Relaxed structures from a DFT study of the reaction MoCl4* → MoCl3* + Cl* on Si-terminated tetragonal MoSi2(112) precovered with 7.3 H per nm²

They can include metastable forms and reference structures, such as a clean host or a free molecule. Learned potentials proposed many of the starting structures, and made any amorphous part.

A slab (H9Mo24Si60), relaxed in rev-vdW-DF2 with the first 48 atoms held:
93
Lattice="12.8556 0 0 -3.222 9.6417 0 0 0 25" pbc="T T F"
Si 3.178 3.18 6
Si 9.606 3.18 6
Si -0.039 6.394 6
Si 6.389 6.394 6
Si 3.172 9.608 6
Si 9.6 9.608 6
Si 5.609 2.397 6.673
Si 12.036 2.397 6.673
Si 2.392 5.611 6.673
Si 8.82 5.611 6.673
Si -0.825 8.825 6.673
Si 5.603 8.825 6.673
Mo 1.581 1.583 7.321
Mo 8.009 1.583 7.321
Mo 4.793 4.797 7.321
Mo 11.22 4.797 7.321
Mo 1.576 8.011 7.321
Mo 8.004 8.011 7.321
Si 3.982 0.769 7.968
Si 10.41 0.769 7.968
Si 0.765 3.983 7.968
Si 7.193 3.983 7.968
Si 3.977 7.197 7.968
Si 10.404 7.197 7.968
Si 3.196 3.199 8.641
Si 9.624 3.199 8.641
Si -0.02 6.413 8.641
Si 6.407 6.413 8.641
Si 3.191 9.627 8.641
Si 9.619 9.627 8.641
Mo 5.597 2.385 9.289
Mo 12.024 2.385 9.289
Mo 2.38 5.599 9.289
Mo 8.808 5.599 9.289
Mo -0.836 8.813 9.289
Mo 5.591 8.813 9.289
Si 1.57 1.571 9.937
Si 7.997 1.571 9.937
Si 4.781 4.785 9.937
Si 11.209 4.785 9.937
Si 1.564 7.999 9.937
Si 7.992 7.999 9.937
Si 4 0.787 10.609
Si 10.428 0.787 10.609
Si 0.784 4.001 10.609
Si 7.212 4.001 10.609
Si 3.995 7.215 10.609
Si 10.423 7.215 10.609
Mo 3.185 3.199 11.313
Mo 9.62 3.187 11.294
Mo -0.035 6.391 11.288
Mo 6.398 6.399 11.296
Mo 3.19 9.608 11.288
Mo 9.607 9.614 11.29
Si 2.352 5.652 11.8
Si 5.62 2.387 11.881
Si 12.034 2.396 11.882
Si 8.827 5.614 11.879
Si -0.837 8.834 11.852
Si 5.61 8.829 11.875
Si 1.586 1.557 12.707
Si 8.03 1.567 12.747
Si 4.879 4.768 12.665
Si 11.236 4.785 12.734
Si 1.607 7.989 12.7
Si 8.027 8.002 12.746
Mo 4.033 0.795 13.165
Mo 10.438 0.794 13.212
Mo 0.804 4.007 13.229
Mo 7.231 4.011 13.216
Mo -2.41 7.229 13.223
Mo 4.018 7.245 13.209
Si 3.219 3.004 13.922
Si 9.666 3.145 13.864
Si 0.003 6.318 13.885
Si 6.457 6.369 13.867
Si 3.204 9.569 13.862
Si 9.645 9.576 13.865
Si 2.872 5.28 14.119
Si -0.423 8.638 14.305
Si -0.545 2.21 14.508
Si 5.95 2.194 14.508
Si 9.103 5.431 14.508
Si 5.886 8.653 14.505
H 10.28 0.445 14.927
H 0.638 3.638 14.941
H 7.063 3.675 14.933
H 3.563 6.643 14.934
H 10.262 6.864 14.937
H -0.714 2.205 16
H 5.777 2.173 16
H 8.942 5.414 16
H 5.719 8.641 15.999
